{"formula": "rhombohedral AlInP₂", "sg": "R3m", "case": "(112̄0)-oriented surface, 9.9 Å film", "xc": "DFT (PBE)", "ionization potential (IP) [eV]": 5.30}
{"formula": "GaAlNP", "sg": "Cm", "case": "(010) surface, 8.7 Å film", "xc": "DFT (PBEsol)", "ionization potential (IP) [eV]": 4.83}
{"formula": "tetragonal Ba₃In₂O₆", "sg": "I4/mmm", "case": "(101)-oriented surface, 4.1 Å film", "xc": "vdW-DF2", "remark": "doubtful: it includes the strain energy of another functional's geometry", "surface energy σ [J/m2]": 0.71}
{"formula": "hexagonal Ga₂SSe", "sg": "P6₃mc", "case": "free-standing 2D crystal, 4 layers", "xc": "HSE06@PBE", "remark": "doubtful", "electron affinity (EA) [eV]": 4.45}
{"formula": "rhombohedral Ge₂N₄Si", "sg": "R3m", "case": "Al_Si (6-fold site), 1 in 4", "xc": "DFT-LDA", "remark": "doubtful", "net magnetic moment of the simulation cell (spin only) [μ_B]": 0.369, "maximum local spin moment [μ_B]": 0.037}
{"formula": "monoclinic HfS₂Se₂Sn", "sg": "Pm", "xc": "hybrid DFT (HSE06)", "calculated band gap E_g [eV]": 0.00}
{"formula": "orthorhombic CoGe₂Ni", "sg": "Pmc2₁", "case": "(010)-oriented surface, 11.9 Å film", "xc": "rev-vdW-DF2", "density of electronic states g(E) within roughly 0.2 eV on either side of the Fermi level [states/eV per atom]": 0.400}
{"formula": "orthorhombic NiPtSi₂", "sg": "Pmn2₁", "case": "(100)-oriented surface, 10.5 Å film", "xc": "DFT (PBE)", "surface energy σ [J/m2]": 1.64}
{"formula": "As₂Se₃", "case": "Vac_As[0] in a sheet, 30-atom cell", "xc": "DFT (PBE)", "remark": "doubtful", "ionization potential (IP) [eV]": 4.80}
{"formula": "ZnSnO3", "sg": "R32", "case": "neutral Li interstitial, 40-atom cell, from the pure elements", "xc": "DFT (PBE)", "remark": "doubtful: it includes the strain energy of another functional's geometry", "formation energy E_f [eV]": -0.66}
{"formula": "rock-salt NaF", "sg": "Fm-3m", "case": "(001) surface, 4.7 Å film", "xc": "DFT (PBE)", "ionization potential (IP) [eV]": 6.79}
{"formula": "θ-TaN", "sg": "P-6m2", "case": "(11-20) surface, 5.9 Å film", "xc": "rev-vdW-DF2", "remark": "doubtful: it includes the strain energy of another functional's geometry", "surface energy σ [J/m2]": 3.46}
{"formula": "monoclinic NbS₆W₂", "sg": "Cm", "case": "free-standing 2D crystal, 2 layers", "xc": "PBE+D3(BJ)", "energy of cleavage [J/m2]": 0.65}
{"formula": "orthorhombic CoFePd₂", "sg": "Pmmm", "case": "(110)-oriented surface, 6.6 Å film", "xc": "DFT (PBE)", "surface energy σ [J/m2]": 1.58}
{"formula": "wurtzite AlP", "sg": "P6₃mc", "case": "(101̄0)-oriented surface, 6.7 Å film", "xc": "DFT (PBEsol)", "ionization potential (IP) [eV]": 5.78}
{"formula": "monoclinic GeN₄Si₂", "sg": "P2₁/m", "case": "C_N (site 2 of 4), 1 in 16", "xc": "PBE0@PBE", "remark": "doubtful", "calculated largest gap near E_F [eV]": 2.785}
{"formula": "monoclinic Ge₂Pb₂ScTa", "sg": "C2", "xc": "PET-OMAD-S (machine-learned potential)", "atomic volume [Å³/atom]": 20.2}
{"formula": "hexagonal GeLaRu₃Si", "sg": "P6̄c2", "xc": "DFT (PBEsol)", "formation enthalpy [eV atom⁻¹]": -0.54}
{"formula": "tetragonal CdHgNaSc", "sg": "P4mm", "case": "(110)-oriented surface, 9.8 Å film", "xc": "revPBE", "calculated band gap E_g [eV]": 0.00}
{"formula": "Mg2AgZn", "sg": "Fm-3m", "case": "neutral Mg-on-Ag antisite, 32-atom cell, from the pure elements", "xc": "PBE+D3(BJ)", "remark": "doubtful: it includes the strain energy of another functional's geometry", "formation energy E_f [eV]": 0.60}
{"formula": "YCu2Ge2", "sg": "I4/mmm", "case": "(100) surface, 8.0 Å film", "xc": "DFT (r2SCAN)", "remark": "doubtful: it includes the strain energy of another functional's geometry", "surface energy σ [J/m2]": 1.55}
{"formula": "Ge3Si3N8", "sg": "Pm", "case": "C substituting for N (site 6 of 8), 1 in 16", "xc": "DFT (PBE)", "net magnetic moment of the simulation cell (spin only) [μ_B]": 1, "maximum local spin moment [μ_B]": 0.226}
{"formula": "PtNiGeSi", "sg": "P21/m", "case": "(010) surface, 5.4 Å film", "xc": "DFT (PBE)", "surface energy σ [J/m2]": 1.36}
{"formula": "orthorhombic Ge₂HfSi₂Ti", "sg": "F222", "case": "(110)-oriented surface, 8.7 Å film", "xc": "DFT (PBEsol)", "remark": "doubtful: it includes the strain energy of another functional's geometry", "surface energy σ [J/m2]": 2.05}